DFT results

Q: What does r²SCAN+U give for CeIBr2 (space group Cmcm)?
A: The crystal density is 5.07 g/cm³ and the formation energy with respect to competing phases is 10 meV per atom.

Task: estimate the r²SCAN result for the sodium zinc hydride Na2ZnH4 (space group No. 82).
Answer: crystal density 1.76 g/cm³, formation energy with respect to competing phases 66 meV per atom and cohesive energy (E_coh) 2.02 eV per atom

Task: estimate the r²SCAN result for Li7O2N (space group No. 194).
Answer: crystal density 1.91 g/cm³, formation energy with respect to competing phases 29 meV per atom and cohesive energy (E_coh) 3.49 eV per atom

Q: What does r²SCAN+U give for the calcium iron oxide Ca2FeO4 (space group No. 12)?
A: The crystal density is 3.39 g/cm³ and the formation energy with respect to competing phases is 52 meV per atom.

Q: What does r²SCAN+U give for the vanadium oxide VO2 (space group No. 4)?
A: The crystal density is 4.70 g/cm³.
In the lab, VO2 (P21/c) shows a density of 4.65 g/cm³.

Q: What does r²SCAN give for the sodium nickel cobalt oxide Na3NiCo2O6 (space group No. 12)?
A: The crystal density is 5.01 g/cm³, the formation energy with respect to competing phases is 6 meV per atom and the cohesive energy (E_coh) is 4.38 eV per atom.

Q: What does r²SCAN give for YbBi2O4I (space group P4/mmm)?
A: The crystal density is 8.90 g/cm³, the formation energy with respect to competing phases is -45 meV per atom and the cohesive energy (E_coh) is 4.35 eV per atom.

Task: estimate the r²SCAN result for Ti2Ga2Al3Ge (space group P4mm).
Answer: crystal density 5.21 g/cm³, formation energy with respect to competing phases 16 meV per atom, cohesive energy (E_coh) 4.11 eV per atom and density of states at the Fermi energy 0.25 per eV per atom

Task: estimate the r²SCAN result for KRu(PO4)2 (space group C2/m).
Answer: crystal density 3.29 g/cm³ and cohesive energy (E_coh) 5.05 eV per atom

Task: estimate the r²SCAN+U result for the manganese rhodium oxide MnRhO3 (space group No. 146).
Answer: crystal density 6.55 g/cm³

Task: estimate the r²SCAN result for SrCa2H4Te (space group No. 99).
Answer: crystal density 3.45 g/cm³, formation energy with respect to competing phases 49 meV per atom and cohesive energy (E_coh) 3.16 eV per atom

Task: estimate the r²SCAN result for Nb3W17 (space group R3m).
Answer: crystal density 17.52 g/cm³, formation energy with respect to competing phases -5 meV per atom, cohesive energy (E_coh) 7.78 eV per atom and density of states at the Fermi energy 0.33 per eV per atom

Q: What does r²SCAN give for spinel ZnCr2Se4?
A: The crystal density is 5.51 g/cm³, the formation energy with respect to competing phases is -30 meV per atom and the cohesive energy (E_coh) is 3.52 eV per atom.
Experimentally, it has a density of 5.49 g/cm³ (spinel, pycnometric).

Q: What does r²SCAN+U give for the manganese tungsten oxide Mn3WO6 (space group No. 146)?
A: The crystal density is 6.41 g/cm³ and the formation energy with respect to competing phases is 9 meV per atom.

Task: estimate the r²SCAN+rVV10 result for cristobalite-type BAsO4 (space group No. 82).
Answer: crystal density 3.71 g/cm³, formation energy with respect to competing phases -52 meV per atom and cohesive energy (E_coh) 5.32 eV per atom
When it is measured, the density is 3.64 g/cm³ (tetragonal, 298 K).

Q: What does r²SCAN+U give for MnGeCl4 (space group No. 43)?
A: The crystal density is 3.07 g/cm³ and the formation energy with respect to competing phases is 66 meV per atom.

Q: What does r²SCAN give for MnOsIr3 intermetallic (space group No. 8)?
A: The crystal density is 19.55 g/cm³, the formation energy with respect to competing phases is 78 meV per atom, the cohesive energy (E_coh) is 6.67 eV per atom and the density of states at the Fermi energy is 0.78 per eV per atom.

Q: What does r²SCAN give for Ni4BP (space group No. 11)?
A: The crystal density is 7.86 g/cm³, the formation energy with respect to competing phases is 30 meV per atom, the cohesive energy (E_coh) is 5.09 eV per atom and the density of states at the Fermi energy is 0.21 per eV per atom.

Task: estimate the r²SCAN result for PbF4 (space group I4/mmm).
Answer: crystal density 6.40 g/cm³, formation energy with respect to competing phases 20 meV per atom and cohesive energy (E_coh) 3.31 eV per atom
Experimentally, it has a density of 6.7 g/cm³ and a cohesive energy of 3.02 eV per atom (heats of formation).

Q: What does r²SCAN+rVV10 give for the lithium calcium gallium nitride LiCaGaN2 (space group No. 14)?
A: The crystal density is 4.14 g/cm³ and the cohesive energy (E_coh) is 4.21 eV per atom.
When LiCaGaN2 (monoclinic) is measured, the density is 4.042 g/cm³ (173 K, calculated from X-ray cell).

Task: estimate the vdW-DF-cx result for CsLiPtSe3 (space group C2/m).
Answer: crystal density 5.95 g/cm³

Task: estimate the GGA-PBE result for the gadolinium zinc silicide GdZnSi (space group No. 194).
Answer: crystal density 6.88 g/cm³, formation energy with respect to competing phases 6 meV per atom, cohesive energy (E_coh) 3.75 eV per atom and density of states at the Fermi energy 0.64 per eV per atom

Task: estimate the GGA-PBE result for Cs3CrO4F (space group I4/mcm).
Answer: crystal density 4.25 g/cm³, formation energy with respect to competing phases 1 meV per atom and cohesive energy (E_coh) 4.40 eV per atom

Task: estimate the r²SCAN result for CaHgZn (space group P-6m2).
Answer: crystal density 7.31 g/cm³ and density of states at the Fermi energy 0.482 per eV per atom

Q: What does r²SCAN give for the hafnium nitride Hf2N (space group No. 164)?
A: The crystal density is 13.25 g/cm³, the cohesive energy (E_coh) is 7.20 eV per atom and the density of states at the Fermi energy is 0.71 per eV per atom.

Task: estimate the r²SCAN+rVV10 result for Tl4Pb3Te2Se3 (space group No. 166).
Answer: crystal density 8.23 g/cm³, formation energy with respect to competing phases 34 meV per atom and cohesive energy (E_coh) 3.12 eV per atom

Q: What does r²SCAN give for Ti4Co9Be5 intermetallic (space group No. 164)?
A: The crystal density is 6.79 g/cm³, the formation energy with respect to competing phases is 22 meV per atom, the cohesive energy (E_coh) is 4.77 eV per atom and the density of states at the Fermi energy is 0.29 per eV per atom.

Q: What does r²SCAN give for HfNb3B4 (space group Pmm2)?
A: The crystal density is 8.84 g/cm³, the formation energy with respect to competing phases is 5 meV per atom, the cohesive energy (E_coh) is 7.14 eV per atom and the density of states at the Fermi energy is 0.23 per eV per atom.

Q: What does r²SCAN give for NbSbO (space group No. 129)?
A: The crystal density is 6.71 g/cm³, the formation energy with respect to competing phases is 324 meV per atom, the cohesive energy (E_coh) is 5.17 eV per atom and the density of states at the Fermi energy is 0.44 per eV per atom.

Task: estimate the r²SCAN+rVV10 result for PbPdPtO6 (space group R3).
Answer: crystal density 9.23 g/cm³ and cohesive energy (E_coh) 4.09 eV per atom

Task: estimate the r²SCAN result for BaMg (space group Pm-3m).
Answer: crystal density 3.19 g/cm³, formation energy with respect to competing phases 20 meV per atom, cohesive energy (E_coh) 1.93 eV per atom and density of states at the Fermi energy 0.77 per eV per atom

Q: What does r²SCAN give for CoFeO(PO4) (space group C2/c)?
A: The crystal density is 4.28 g/cm³, the formation energy with respect to competing phases is 9 meV per atom and the cohesive energy (E_coh) is 5.29 eV per atom.